gas-phase reaction Si3H8 → SiH3SiH + SiH4; CCSD(T)//PBE0-D3(BJ); ΔH_rxn at 298 K: 224.1 kJ/mol
gas-phase reaction Al(Me-amd)(CH3)2 → Al(Me-amd)(CH3) + CH3, Me-amd: N,N'-dimethylacetamidinate; RPBE//PBE0-D3(BJ) (remark: not checked against measurements); ΔH_rxn at 298 K: 312.0 kJ/mol
reaction of Ga(C2H5)3 with N2H4 to form Ga(NH2NH)(C2H5)2 and C2H6 in the gas phase; PW6B95-D3(BJ)//ωB97X-D3(BJ); heat of reaction ΔH at 298 K: -72.1 kJ/mol
the gas-phase reaction Ge(acac)2 + H2O → Ge(OH)(acac) + Hacac, acac: acetylacetonato; CCSD(T)//PBE0-D3(BJ) (remark: not checked against measurements); heat of reaction at 298 K (ΔH, negative if exothermic): 6.3 kJ/mol
the gas-phase reaction Nb((CH3)3CN)(N(CH3)2)3 → NbH((CH3)3CN)(N(CH3)2)2 + CH3NCH2; ωB97M-V//PBE0-D3(BJ) (remark: not checked against measurements); ΔH_rxn at 298 K: 173.5 kJ/mol
gas-phase reaction PtHMe(cod) → Pt(cod) + CH4, cod: 1,5-cyclooctadiene; ωB97M-V//PBE0-D3(BJ) (remark: not checked against measurements); heat of reaction at 298 K (ΔH, negative if exothermic): 168.1 kJ/mol; reaction free energy at 298 K and 1 bar: 123 kJ/mol; reaction free energy at 500 K and 1 bar: 94 kJ/mol; reaction free energy at 700 K and 1 bar: 66 kJ/mol
the gas-phase reaction Ti(OEt)4 + H2O → Ti(OH)(OEt)3 + EtOH; ωB97M(2)//PBE0-D3(BJ) (remark: not checked against measurements); heat of reaction at 298 K (ΔH, negative if exothermic): 11.9 kJ/mol
gas-phase reaction TaH3Cp2 → TaHCp2 + H2; RPBE//PBE0-D3(BJ) (remark: not checked against measurements); ΔH_rxn at 298 K: 99.1 kJ/mol
the gas-phase reaction PH2Ph → PH + C6H6; ωB97M(2)//PBE0-D3(BJ) (remark: not checked against measurements; a structure keeps a stray imaginary mode); heat of reaction at 298 K (ΔH, negative if exothermic): 198.3 kJ/mol
gas-phase reaction Si(CH3)3(NHSi(CH3)3) + Si(NH2)(OSiH3)3 → Si(CH3)3(NHSi(OSiH3)3) + Si(CH3)3(NH2), second reactant: a molecular model of an amino group on oxide; surface modeled: silicon oxynitride; PW6B95-D3(BJ)//ωB97X-D3(BJ) (remark: not checked against measurements); heat of reaction ΔH at 298 K: -6.6 kJ/mol
the gas-phase ligand exchange InCl3 + Al(CH3)3 → In(CH3)Cl2 + Al(CH3)2Cl; CCSD(T)//ωB97X-D3(BJ) (remark: not checked against measurements); heat of reaction ΔH at 298 K: -74.2 kJ/mol
O-atom transfer MoO2I2(g) + CO(g) → MoOI2(g) + CO2(g); r²SCAN-D4//ωB97X-D3(BJ) (remark: the same calculation in ωB97M-V missed its lab check on transition metals' reaction enthalpies); heat of reaction ΔH at 298 K: 48.6 kJ/mol
the gas-phase ligand exchange GaF3 + Si2H6 → GaHF2 + SiH3SiH2F; PBE0-D3(BJ)//ωB97X-D3(BJ) (remark: not checked against measurements); heat of reaction ΔH at 298 K: -61.0 kJ/mol
addition reaction MoOCl3 + SiH4 → Mo(SiH3)(OH)Cl3 in the gas phase; PW6B95-D3(BJ)//ωB97X-D3(BJ) (remark: not checked against measurements); heat of reaction ΔH at 298 K: 47.8 kJ/mol
gas-phase reaction SiI4 → SiI3 + I; ωB97M-V//PBE0-D3(BJ); ΔH_rxn at 298 K: 263.0 kJ/mol
gas-phase reaction MgF2 + NH3 → MgF(NH2) + HF; r²SCAN-D4//PBE0-D3(BJ) (remark: not checked against measurements); heat of reaction at 298 K (ΔH, negative if exothermic): 118.1 kJ/mol